bare, unpassivated (-111) surface of the monoclinic polymorph of ZrO2, surface Zr atom (bonded to 6 O, and to N of the adsorbate; 0.9 Å below the adsorbate-free surface's top heavy atom; one of 3 alike) beside the adsorbed product of the step Hf(NMe2)4 → Hf(NMe2)3* + NMe2*, adsorption density 0.75 nm⁻²; HSE06 ΔSCF on r²SCAN+rVV10 geometries (remark: its lab check passed, but had no case like this; the product may have lower forms; less sure for a transition metal in a compound); zirconium 3d5/2 core-electron binding energy shift (ΔCEBE) from the same level in the substrate -0.12 eV
organosilicate glass (SiCOH) with one methyl group to three Si (modelled as Si30C10O55H30), reaction Si-CH3 + H2O → Si-OH + CH4 of one molecule with one Si-CH3 bond, at one 1.83 Å bond picked for a low product, with the attacked Si bonded to 3 O and 1 C, and the leaving C to 3 H and 1 Si at angles of 109°, 112° and 113° to the bond; transition-state theory on r²SCAN+rVV10 (remark: not checked against measurements; the glass is a bond-switching model; may be several orders of magnitude too high; no tunnelling or back reaction); log10 of the rate constant in s⁻¹ from the pre-reaction complex at 25 °C -11.2; log₁₀ k_eff (effective rate per bond in s⁻¹, equilibrium with 1 bar gas, 25 °C) -19.3
titanium disilicide in Fddd, #70, titanium-site hafnium, chemical potentials bounded by the elemental phases or spontaneous vacancy formation, competing compounds not considered; r2SCAN (remark: not checked against measurements); solution energy of Hf under Ti-rich conditions, relative to bulk Hf 0.37 eV; solution energy of Hf under Si-rich conditions, relative to bulk Hf -1.21 eV
gas-phase dissociative ionization e⁻ + SiF3(NHMe) → SiF2(NHMe)⁺ + F + 2 e⁻; ωB97M-V//ωB97X-D3(BJ) (remark: not checked against measurements); Eth (thermochemical, 0 K) 14.21 eV
Si–O bond cleavage in Si(OH)3-OH by HF with H3O⁺ in aqueous solution, with 3 extra water molecules treated explicitly, 1 mol L⁻¹ preassembled etchant, via an associative pathway; ωB97M-V/SMD//B3LYP-D4 (remark: this method missed its lab check); ΔG‡ component at 25 °C from the electronic energy in vacuum -24.3 kJ/mol; implicit-solvent correction to the activation free energy at 25 °C 14.9 kJ/mol; zero-point vibrational energy (ZPVE) contribution to the Gibbs energy of activation at 25 °C 13.6 kJ/mol; ΔH_therm contribution to ΔG‡(25 °C) -2.7 kJ/mol; entropic barrier −TΔS‡ at 25 °C 57.8 kJ/mol
dissociation of adsorbed SiH2I into SiH2* and I* on Si-terminated TaSi2(10-12); rev-vdW-DF2 (remark: not checked against measurements; the surface itself rearranges); reaction energy at infinite separation of the adsorbed species -0.73 eV
bare ruthenium(0001), reaction Ru(C6H6)(chd) → C12H13Ru* + H* (by C-H scission; Ru(C6H6)(chd) = (benzene)(1,3-cyclohexadiene)ruthenium) at a full inhibitor layer of butanethiol (bound by BuSH → C4H9S* + ½ H2; 5.7 per nm²), 10 Pa gas pressure, 1.57 nm² cell; transition-state theory on r²SCAN+rVV10 (remark: not checked against measurements; a surface atom is drawn up, over an unknown barrier; from a constrained structure, not a true saddle; with estimated vibrations); log₁₀ of the Arrhenius prefactor for the surface reaction starting from the adsorbed state, in s⁻¹, at 250 °C 12.9; log10 of the rate constant from the adsorbed state in s⁻¹ at 250 °C -56.0
Ge (Fd-3m) with As on 3.12% of the Ge sites (1.4×10²¹ cm⁻³), periodic array of neutral dopants, at the undoped r2SCAN lattice, no spin-orbit coupling, conduction band edge taken at L; HSE06 on r²SCAN geometries (remark: not checked against measurements); rigid-band Fermi level above the CBM of the pristine host at the same electron density 0.520 eV; N(EF) of the undoped host with rigid bands filled to the same electron concentration 7.2e+21 per eV per cm³
free-standing (001) slab of polar orthorhombic (Pca21) Hf0.5Zr0.5O2 with 6 cation layers, alternating hafnium and zirconium planes, polar c axis, 3 H2O taken up for every 26 Å² of each face, faces designated by the polarization as cut; HSE06 on r²SCAN+rVV10 geometries (remark: not checked against measurements); bulk energy of the parent phase with respect to monoclinic P21/c bulk 67.1 meV per cation
bare W(110), HfCl4 adsorbed on a full inhibitor layer of bis(dimethylamino)dimethylsilane (bound by SiMe2(NMe2)2 → SiC4H12N* + C2H6N*; 1.3 per nm²), less one molecule per cell,, 1.48 nm² cell; transition-state theory on r²SCAN+rVV10 (remark: not checked against measurements; with estimated vibrations); Arrhenius Ea for molecular desorption at 250 °C 2.88 eV; log10 of the pre-exponential factor for molecular desorption in s⁻¹ at 250 °C 18.3; log10 k_des (k_des in s⁻¹) for desorption of the intact molecule at 150 °C -16.0; log10 k_des (k_des in s⁻¹) for desorption of the intact molecule at 250 °C -9.5; log10 k_des (k_des in s⁻¹) for desorption of the intact molecule at 350 °C -5.0
bare (111) surface of cubic bixbyite In2O3, C atom (in C3H9Si; bonded to 3 H and Si; one of 3 alike) of reacted SiMe3Cl (split into C3H9Si (on O) and Cl (on In)), adsorption density 0.56 nm⁻²; r²SCAN+rVV10 (remark: other products may be lower); bonded C–H distance 1.09 angstrom; bonded C–Si distance 1.86 angstrom; perpendicular height above the outermost heavy atom of the adsorbate-free substrate 2.6 angstrom
hafnium(III) nitride in Fm-3m, #225, titanium diffusion by exchange with a vacancy, substitutional on the Hf site, paired with V_Hf; r2SCAN; Bader atomic charge of titanium in the transition-state configuration 1.45 e; magnetic moment of Ti at the transition state 0.0 Bohr magnetons; relaxation volume ΔV_rel at the transition state 2.0 Å^3; nearest titanium-nitrogen distance at the transition state 2.08 angstrom; nearest titanium-hafnium distance at the transition state 2.62 angstrom
pair of neutral Cl and Ni atoms in vacuum, μ < 0 if Ni is δ−, lowest-energy electronic solution found; scalar-relativistic r²SCAN; μ(R = 0.5 Å) -1.68 D; μ(R = 0.6 Å) 1.30 D; μ(R = 0.7 Å) 0.58 D; μ(R = 0.8 Å) 0.62 D; μ(R = 0.9 Å) 1.26 D; μ(R = 1 Å) 1.97 D
ZnInGaO4 in R3m, Fe on Ga's site, ordered model, neutral, 5 unpaired electrons; r2SCAN; Fe self-force constant along the softest principal axis 15.1 eV/Å²; on-site force constant of Fe along the intermediate principal axis 19.5 eV/Å²; on-site force constant of Fe along the stiffest direction 19.5 eV/Å²
monoclinic hafnium dioxide, interstitial boron atom, M_tot = 0 μ_B at q = +3, M_tot = 1 μ_B at q = +2, metastable state at q = +3; HISS (remark: one charge is never the lowest (negative U); the host also self-traps holes; such values missed their lab check); luminescence band width at 0 K for capture of a hole by the defect with charge +2 0.75 eV
gaseous Ir(OMe), name: methoxoiridium; ωB97M-V//ωB97X-D3(BJ) (remark: not checked against measurements; a ground state's spin is unsure); electron affinity (adiabatic) 1.28 eV